Computed values

Q: What does r2SCAN+rVV10 give for Mg at the Ni position in tetragonal nickel tantalate (NiTa2O6) (space group #136) (substituted fraction x = 1/4)?
A: The substitution energy E_sub is -4.0 eV.

Task: estimate the GGA-PBEsol result for the neutral Se vacancy in trigonal Zr3Ti3CoSe2 (space group #157) (27 atoms/cell).
Answer: density of states N(E) averaged over approximately EF ± 0.4 eV 0.985 states/eV per atom

Task: estimate the WC result for triclinic Sc10CoNi (space group #2) (remark: doubtful: it includes the strain energy of another functional's geometry).
Answer: Sc5Co–Sc5Ni mixing energy (C2/m endmembers as reference) -1.014 meV atom⁻¹

Task: estimate the DFT-LDA result for Si substituting for In (site 1 of 2) in CdIn2SnO6 (space group R3) (1 in 6).
Answer: calculated widest gap in the density of states around EF 0.640 eV and calculated ε(lowest unoccupied) − ε(highest occupied) 0.000 eV

Task: estimate the r2SCAN meta-GGA result for a (10-10)-oriented surface of hexagonal PdWP2 (space group #194) (t_film = 11.8 Å).
Answer: density of states N(E) averaged over approximately EF ± 0.2 eV 0.386 states/eV per atom

Q: What does r2SCAN meta-GGA give for the (001) surface of Ag4ZnIn2 (space group C2/m) (14.6 Å film)?
A: The surface energy σ is 0.6 J m-2.

Task: estimate the r2SCAN meta-GGA result for neutral antisite Ti on the Sn sublattice in trigonal TiSnS4 (space group #164) (36 atoms/cell).
Answer: calculated widest gap in the density of states around EF 0.223 eV and calculated ε(lowest unoccupied) − ε(highest occupied) 0.223 eV

Q: What does HSE06 hybrid DFT give for a (11-20)-oriented surface of rhombohedral MgAgCl3 (space group #148) (t_film = 13.0 Å)?
A: The calculated min. direct gap is 4.375 eV.